[HSE12s] tetragonal Mg3PtAu2(110) slab (P4/mmm), 9.0 Å thick film: theoretical band gap = 0.00 eV
[r²SCAN] clinopyroxene NaScGe2O6: theoretical smallest direct gap = 4.544 eV
[r²SCAN] orthorhombic ordered In0.625Al0.375Sb (Amm2), point defect Sn_Sb (site 4 of 6), 1 of 16 replaced: substitution energy = 1.02 eV
[DD-r²SCANH] tetragonal CsCaP (P4/nmm): theoretical widest gap near the Fermi level = 2.888 eV, theoretical gap between filled and empty levels = 2.888 eV
[AM05] orthorhombic K2TiAs2 (Ibam), point defect Nb_Ti, 1 of 6 replaced: net spin moment of the cell = 1 μB, largest spin moment on one atom = 0.347 μB
[PET-OMat-S (machine-learned potential)] rhombohedral Ti8C5 (R-3m), point defect Zn_Ti (3-fold site), 1 of 16 replaced: substitution energy = 1.88 eV
[SevenNet-l3i5 (machine-learned potential)] tetragonal Pu4S3OF4 (I-42m) (remark: doubtful: the cell and its end members may not have kept one structure): energy of mixing from PuOF and PuSF in the P4/nmm structure = 91.07 meV/atom
[r²SCAN+D3(BJ)+SOC] orthorhombic ZrPdGe (Pnma): formation energy = -0.98 eV per atom
[HSE06] cubic HfS2 (Fd-3m): lattice constant a = 10.38 Å, density = 5.764 g/cm³, mean distance to the nearest neighbour = 2.551 Å, shortest distance between two atoms = 2.551 Å [experimental value: HfS2 (P-3m1): density = 6.03 g/cm³]
[HSE12s] tetragonal ScZrP2 (P4/mmm): density of states within about 0.2 eV of the Fermi level = 0.282 states/eV per atom, mean Fermi velocity = 8.582 10⁵ m/s
[TASK] orthorhombic Sr2HfTe4(010) slab (Pbam), 13.1 Å thick film: ionization potential = 4.60 eV
[rev-vdW-DF2] Al2Si2P3Br3 (P31m), sheet, 3 layers (remark: doubtful): electron affinity = 4.54 eV
[HSE06] MgCdZn2Se4 (Pmm2), Hg substituting for Mg, 1 in 4: theoretical widest gap near the Fermi level = 2.006 eV, theoretical gap between filled and empty levels = 2.006 eV
[r²SCAN] orthorhombic SrIrIn4 (Pmma), point defect Zn_In (next to 2 Ir), 1 of 16 replaced: density of states within about 0.4 eV of the Fermi level = 0.340 states/eV per atom
[r²SCAN] rhombohedral Hf3N (R-3c), point defect Ti_Hf, 1 of 24 replaced: substitution energy = 0.14 eV
[rSCAN] MgHfRh4Zn2 (P4/mmm): density of states within about 0.4 eV of the Fermi level = 0.373 states/eV per atom